Computed values

At the r²SCAN level, F on O's site in amorphous In-Ga-Zn oxide (In:Ga:Zn = 2:1:3) (remark: a learned potential made the glass; not checked against measurements; the sites that gave a value needn't be typical) shows a standard deviation σ of the site-resolved reaction energies for filling oxygen vacancies of charge +2 from ½F2 to give defects of charge +1 with the Fermi level at the bottom of the conduction band of 0.42 eV.
According to r²SCAN ΔSCF, a Zn atom (neighbours O at 1.98, 2.07, 2.12 and 2.17 Å; H at 1.73 Å; nearest metal Zn at 2.78 Å; 1.73 Å from the defect) at interstitial H (charge -1; as H on metal; nearest metals Zn at 1.7 Å, In at 1.9 Å, Zn at 2.6 Å, Ga at 2.8 Å and Ga at 3.0 Å) in a-InGaZnO4 (cooling rate 270 K/ps) (remark: not checked against measurements; a learned potential made the glass; usually not the lowest form at this charge; without the cell's charged background, about 0.2 eV higher per unit of positive charge) has a Zn 2p XPS binding energy shift vs. the mean over Zn atoms in the defect-free film of 0.19 eV.
According to B3LYP-D4/C-PCM with no outer waters, the aqueous [GeCl3(OH)] complex (tetrahedral geometry, singlet state) has a d_min(Ge–Cl) of 2.142 Å, a maximum Ge–Cl bond length of 2.152 Å and a Ge–OH distance of 1.761 Å.
According to B2GP-PLYP-D3(BJ)//ωB97X-D3(BJ), the gas-phase dissociative ionization e⁻ + Cu(OMe)2 → Cu(OMe)⁺ + OCH3 + 2 e⁻ (remark: not checked against measurements) has a 0 K thermochemical threshold energy of 10.28 eV.
At the rev-vdW-DF2 level, interstitial N in the subsurface of Si-terminated IrSi(011) (axes b < a < c, 1.3 N atoms/nm², most stable site 2.15 to 4.3 Å deep) (remark: this method missed its lab check on pure metals; a whole plane shifted sideways, so it may depend on the slab's size) shows an energy change on absorbing one nitrogen atom from NH3 gas, leaving 3/2 H2 in the gas phase (negative if energy is released) of 2.44 eV and an energy relative to the N adatom of 0.98 eV.
At the r²SCAN+rVV10//rev-vdW-DF2 level, SiH2Cl/W(110) (remark: the same calculation in rev-vdW-DF2 missed its lab check; some starts fell apart, so it may be short-lived) shows a ΔE_form with SiH4, HCl and H2 gases as the energy reference of -3.55 eV.
According to r²SCAN+rVV10//rev-vdW-DF2, the Rh(CO)2* fragmentation step giving Rh(CO)* + CO* on a RhAl(110) slab with an Al/Rh mixed termination (remark: this method puts whole depositions too far uphill) has a reaction energy at infinite separation of the adsorbed species of 0.34 eV.
At the harmonic transition-state theory on RPBE//rev-vdW-DF2 level, the bond scission of adsorbed BHCl2 that gives BHCl* and Cl* on copper (111) shows a log10 of the reverse rate coefficient in s⁻¹ per surface site at 300 °C, for unit coverages of the reacting species of 9.2 and a log10 γ at 300 °C, γ = reaction probability per gas-surface collision of -8.5.
According to r²SCAN+rVV10, a free-standing (001) film of 6 cation layers cut from anatase (I41/amd) TiO2 (at +2% biaxial strain, bare) (remark: not checked against measurements) has an average bond length in cation layer 1 from the surface (averaged over both surfaces) of 1.871 Å, an average bond length in cation layer 2 from the surface (averaged over both surfaces) of 1.956 Å and an average bond length in cation layer 3 from the surface (averaged over both surfaces) of 1.959 Å.
According to r²SCAN-D4//ωB97X-D3(BJ), the post-reactive complex in the gas-phase abstraction reaction of RuCl4 with SiH3 to give RuCl3 and SiH3Cl (spin-1/2 state) (remark: not checked against measurements; a ground state's spin is unsure) has a ΔH(298 K) relative to separated reactants of -266.5 kJ mol⁻¹.
At the HSE06 ΔSCF on r²SCAN+rVV10 geometries level, a surface N atom (bonded to 2 Si, and to Al of the adsorbate; 1.4 Å below the adsorbate-free surface's top heavy atom) beside the adsorbed product of the step N-AlMe2* + NH3 → N-AlMe(NH2)* + CH4 (earlier: AlMe3 monomer binds at N-H and loses Me as CH4) on β-Si3N4(0001) slab terminated by 6.0 NH2 and 6.0 NH per square nanometer of surface (at a coverage of 0.67/nm²) (remark: its lab check passed, but had no case like this; the product may have lower forms) shows a N 1s core ionization energy (relative to the vacuum level of the surface with no adsorbate, calibrated using one experimental peak) of 399.96 eV and a N 1s binding energy shift relative to the substrate peak of -0.48 eV.
According to ωB97M-V/SMD//B3LYP-D4 with no outer waters, [Y(C3H2O4)(H2O)5]⁺(aq) (capped trigonal prismatic, singlet, ligand bound by 2 carboxyl O; ligand, in any protonation state: malonate) has an intrinsic atomic orbital partial charge on yttrium of 1.50 e, an intrinsic atomic orbital charge on the malonate ligand of -1.41 e, an IAO charge per coordinated H2O (avg.) of 0.18 e and an intrinsic atomic orbital (IAO) charge of the most positive hydrogen of 0.439 e.
According to DD-r²SCAN, the F interstitial (F_i) in Ge (germanium) (lowest formation energy configuration for each q) has a relaxation volume in charge state -1 with the Fermi level at the valence band maximum of 6.2 Å^3, a relaxation volume in charge state -1 with the Fermi level at the conduction band minimum of -1.5 Å^3, a dE_f/dε_∥ ((001) biaxial strain, tension positive, charge state -1, EF = E_VBM) of -37 meV/% and a ∂E_form/∂ε for [110] uniaxial loading with free lateral relaxation, tensile strain positive, charge -1, Fermi energy at the VBM of -18 meV/%.
According to r²SCAN, the Frank partial bounding an intrinsic stacking fault in BAs (boron arsenide) (F-43m) (b = 1/3⟨111⟩, ξ = ⟨110⟩, SF plane (111), best core geometry from the search, dipole configuration under periodic boundary conditions, core spacing 14 Å) (remark: not checked against measurements) has a θ_min at the As core of 56 degrees, a widest bond angle at the arsenic core of 144 degrees, a min. ΔV_Voronoi/V_bulk, As core of -8.7 % and a maximum change in atomic Voronoi volume relative to bulk at the As core of 26.2 %.
According to RPBE, Nb2B3 (Cmcm) (remark: not checked against measurements) has a G/A (ballistic) across (001) of 0.805 ×10¹⁵ S/m², a G/A (ballistic) across (100) of 0.698 ×10¹⁵ S/m², a G/A (ballistic) across (010) of 0.560 ×10¹⁵ S/m², a G/A (ballistic) across (110) of 0.695 ×10¹⁵ S/m², a G/A (ballistic) across (101) of 0.724 ×10¹⁵ S/m² and a G/A (ballistic) across (011) of 0.802 ×10¹⁵ S/m².
According to r²SCAN, Ga-doped wurtzite Al0.75Sc0.25N with Ga on 16.7% of cation sites ((0001) film, 0% biaxial strain, one Al28Sc12Ga8N48 SQS) (remark: the same calculation in r2SCAN+rVV10 missed its lab check) has an electromechanical coupling coefficient k_t² of 12.0 %.
At the detailed balance with unit sticking on RPBE//rev-vdW-DF2 level, HF on Si-terminated MnP-type RhSi(011), axes b < a < c (remark: the same calculation in rev-vdW-DF2 missed its lab check on binding energies) shows a base-10 logarithm of the desorption rate constant in s⁻¹ at 200 °C of 12.9, a base-10 logarithm of the desorption rate constant in s⁻¹ at 300 °C of 13.0 and a base-10 logarithm of the desorption rate constant in s⁻¹ at 400 °C of 13.0.
At the ωB97M-V//r²SCAN+rVV10 level, the reaction O-Hf(NEtMe)3* + N2H4 → O-Hf(NEtMe)2(NHNH2)* + HNEtMe (co-reactant's ligand exchange; following O-H* + Hf(NEtMe)4 → O-Hf(NEtMe)3* + HNEtMe; the grafted Hf is bonded to one O and one OH of the surface) on α-cristobalite SiO2(101) with 4.9 single silanols per nm² (1.63 nm² cell) (remark: r2SCAN+rVV10 missed its lab check on barriers; a barrierless path may exist; a higher saddle may lie on the way; a lower path may exist; other bonds change too) shows a reverse activation energy from the adsorbed products of 1.53 eV.
According to r²SCAN, Li2PdIn (F-43m) (remark: not checked against measurements) has a Fermi surface area (both spin channels included) of 33.8 Å⁻², a mean Fermi velocity vF of 9.95 ×10⁵ m/s and a density of states at the Fermi level of 0.353 states/(eV atom).
At the ωB97M-V/SMD//B3LYP-D4 level, the second transition state in the aqueous cleavage of the Si-C bond of Si(OH)3-CH=CH2 (a cluster model of a low-k film, as made or after a plasma) by OH⁻ (3 further explicit waters, etchant at 1 mol/L, associative path; at this point: Si-C breaks and H transfer) shows a Si–C(leaving group) Wiberg bond index of 0.19, a partial charge on the central Si from IAO population analysis of 1.88 e and a leaving-carbon IAO charge of -0.67 e.
At the RPBE at r²SCAN's lattice level, In on Hf's site next to N on O's site in monoclinic HfO2 (P21/c) (charge +3, at a 3-fold site of O, C1 symmetry) shows an average distance between the defect N atom and 2 neighboring O atoms of 1.376 Å.
At the r²SCAN level, an O atom (bonded to 4 In; 3.69 Å from the defect) at an O vacancy holding two H (charge +2; as one H on metal and a hydroxyl; the missing O was bonded to 3 In and 1 Zn; nearest metals Zn at 1.9 Å, In at 2.2 Å, In at 2.2 Å, In at 2.7 Å and Zn at 3.3 Å) in a-In-Zn-O (cation ratio In:Zn = 1:1) (remark: not checked against measurements; a learned potential made the glass; the structure isn't a minimum in HSE06; without the cell's charged background, about 0.2 eV higher per unit of positive charge; with the core hole its sign may differ) shows an O 1s binding energy shift without final-state effects, relative to the O average in the defect-free film of -0.07 eV and an initial-state O 1s core-level shift (CLS) from the same atom's binding energy in the pristine structure of 0.02 eV.
According to rev-vdW-DF2, the Si-terminated C54-TiSi2(111) surface with adsorbed cyclo[CH(SiCl2)CHCHCHCH] has a d(Si_ads–Ti_surf), shortest of 2.65 Å, a nearest-neighbour distance from adsorbate Si to surface Si of 2.87 Å, a longest Cl–Si bond in the adsorbed species of 2.16 Å, an adsorbate Si–C bond length of 1.95 Å and a maximum C-C bond length within the adsorbate of 1.48 Å.
According to rev-vdW-DF2, the reaction SiH3N(CH3)2* → SiH2N(CH3)2* + H* on Mo(321) (remark: it probably has a faster way to split) has a length of the breaking Si-H bond in the transition state of 2.11 Å, a modulus of the imaginary harmonic frequency of the transition structure on a rigid slab of 488 cm^-1, a net charge on the adsorbate at the saddle point (Bader partitioning) of -0.84 e and a ZPVE correction to the forward barrier height of -0.05 eV.